Calculations on C14H13BrN2OS (space group P-1, no. 2) with HSE06 hybrid DFT yield a calculated lowest direct bandgap of 3.51 eV and a calculated fundamental gap including spin–orbit effects of 3.48 eV.

With r2SCAN meta-GGA, we obtain for Sn-119 Mossbauer data on Mn4SnS8 (space group R-3m, no. 166) a δ_IS (Sn, rel. to CaSnO3 or SnO2) of 2.98 mm/s, a quadrupole splitting ΔE_Q of Sn of 0.36 mm/s, a V_zz(Sn) of -4.39 ×10²¹ V/m² and a η of the EFG at Sn of 0.00.

With r2SCAN meta-GGA, we obtain for Ba2Pd4AgGa3 (space group P-4m2, no. 115) an electronic DOS at the Fermi energy of 0.46 per eV per atom.

Calculations on CrVO4-type aluminum orthophosphate with r2SCAN meta-GGA yield a calculated lowest direct bandgap of 6.25 eV.

With r2SCAN meta-GGA, we obtain for Ca2Lu2Sn2O (space group I4/mmm, no. 139) a Sn 5p PDOS per atom integrated over occupied states of 3.8, a barycentre of the filled part of the Sn 5p band referenced to the Fermi energy of -1.84 eV, an O 2p PDOS per atom integrated over occupied states of 5.0 and a barycentre of the filled part of the O 2p band referenced to the Fermi energy of -6.00 eV.

Calculations on Y2Rh4Ga3Ge (space group P-4m2, no. 115) with r2SCAN meta-GGA yield an E_f of -0.87 eV/atom.

With r2SCAN meta-GGA, we obtain for FeCo6 (space group I4/mmm, no. 139) a resistivity × MFP, worst axis of 8.14 ×10⁻¹⁶ Ω m² and a spin polarization of the current of 58 %.

With r2SCAN meta-GGA, we obtain for LaTaO4 (space group C2/c) a mean net atomic charge of La from Bader analysis of 2.24 e, a mean net atomic charge of Ta from Bader analysis of 2.93 e and a mean net atomic charge of O from Bader analysis of -1.29 e.